First-principles data

## Zn2Ge2P2SbAs [P1]
HSE06 results
min. optical phonon freq. at Γ (imag. as negative): 76.01 cm^-1

## LaAgSi [#109]
r2SCAN results
min. optical phonon freq. at Γ (imag. as negative): 70.41 cm^-1